The neutral V_Sn defect in Cr2SnTe4 (space group No. 141) (calculated in a cell of 28 atoms) was studied in r2SCAN+rVV10, where its total spin magnetic moment of the cell equals 24.08 μB and its maximum spin magnetic moment on a single atom equals 3.464 μB.
The C_Se defect in chalcopyrite AlCuSe2 (12.5% C doping) was studied in mTASK, where its total spin magnetic moment of the cell equals 0.039 μB and its maximum spin magnetic moment on a single atom equals 0.051 μB.
Within r²SCAN, the La_W defect in wolframite-type WMgO4 (site fraction 1/8) (remark: doubtful: the cell isn't fully relaxed) is found to have a total spin magnetic moment of the cell of 3 μB and a maximum spin magnetic moment on a single atom of 0.738 μB.
The Si_Al defect (site 2 of 2) in TiAl4GeO10 (space group No. 38) (8.33% Si doping) was studied in r2SCAN+rVV10, where its total spin magnetic moment of the cell equals 1 μB and its maximum spin magnetic moment on a single atom equals 0.426 μB.
Within r²SCAN, the neutral V_Li defect in LiHSe (space group No. 9) (calculated in a cell of 72 atoms) (remark: doubtful: the moment doesn't fit the electron count, so bands are partly filled on this k-mesh) is found to have a total spin magnetic moment of the cell of 0.745 μB and a maximum spin magnetic moment on a single atom of 0.132 μB.
Nb substituting for Ge in GeSe2 (space group I-42d) (1 in 10) was studied in DFT-LDA, where its total spin magnetic moment of the cell equals 1 μB and its maximum spin magnetic moment on a single atom equals 0.450 μB.
Within GGA-PBEsol, the neutral V_Cl defect in FePdCl4 (space group No. 82) (calculated in a cell of 24 atoms) is found to have a total spin magnetic moment of the cell of 17 μB and a maximum spin magnetic moment on a single atom of 3.422 μB.
A neutral F vacancy (site 1 of 5) in NaHf2VF11 (space group C2/m) (30-atom cell) was studied in r2SCAN+D3(BJ), where its total spin magnetic moment of the cell equals 7 μB and its maximum spin magnetic moment on a single atom equals 2.414 μB.